Simulation summary

monoclinic Ga3Al2As4Sb [No. 5] by HSE06 → calculated energy gap 1.34 eV
SrScIn, (100) film, film thickness ~7 Å, plane indexed on the ordered lattice, Al replacing the outermost In atoms by HSE06 → calculated energy gap 0.00 eV
tetragonal Nb3Ir4Zn [No. 123] by HSE12 → calculated energy gap 0.00 eV
KNaGe2As2, (11-20) film, about 8 Å thick by LDA → calculated energy gap 0.50 eV
orthorhombic La3YPtCu3 [No. 25] by r²SCAN+rVV10 → calculated energy gap 0.00 eV
monoclinic Cd3HgS3Se [No. 8], (010) facet, 10.4 Å slab by r2SCAN → calculated energy gap 1.70 eV
rhombohedral CsAuF6 [No. 166], (11-20) facet, 12.1 Å slab by HSE12 → calculated energy gap 5.15 eV
14H-PbI2 [P3m1] by HSE06 → calculated energy gap 2.94 eV; vs experiment: PbI2 (P-3m1): band gap = 2.6 eV (300 K)
trigonal GaGeS3 [No. 162] by BEEF-vdW → calculated energy gap 1.31 eV
LiAgCdGeSe3Te [P1] by GW (G0W0@r²SCAN) → calculated energy gap 1.58 eV
rhombohedral Pt3Au2 [No. 166], (10-11) facet, 9.7 Å slab by r2SCAN → calculated energy gap 0.00 eV
V2MoPd, (110) film, thickness ≈ 11 Å by HISS → calculated energy gap 0.00 eV
hexagonal PdSn [No. 194], (11-20) facet, 4.1 Å slab by PBEsol → calculated energy gap 0.00 eV; vs experiment: bulk PdSn (B31, Pnma): band gap = 0 eV (a metal, no gap)
tetragonal Fe7Si [No. 139], (100) facet, 9.8 Å slab by HSE06 → calculated energy gap 0.00 eV
trigonal InSiS3 [No. 162] by r²SCAN+D3(BJ) → calculated energy gap 1.67 eV
BeCuGaSe3 [Cm] by HSE06 → calculated energy gap 1.81 eV
tetragonal MgPt2Al [No. 123] by PBEsol → calculated energy gap 0.00 eV
monoclinic SrMoO4 [No. 14], (001) facet, 3.5 Å slab by PBEsol → calculated energy gap 4.40 eV
TaZn3 [P63/mmc], (10-11) surface, 9.4 Å film by HISS → calculated energy gap 0.00 eV
tetragonal Nb4VIr5 [No. 123], (110) facet, 4.0 Å slab by HSE12 → calculated energy gap 0.00 eV
Zr2TaFe [P4mm], (110) surface, 6.6 Å film by HSE06 → calculated energy gap 0.00 eV
triclinic BaSrAl4O8 [No. 1] by r²SCANh → calculated energy gap 5.68 eV
tetragonal La2PdO2 [No. 139], (101) facet, 11.3 Å slab by HSEsol (remark: doubtful: the gap is so narrow that the bands may be crossed or inverted) → calculated energy gap 0.04 eV
monoclinic PtCu3Zn [No. 12], (100) facet, 8.2 Å slab by HSE06 → calculated energy gap 0.00 eV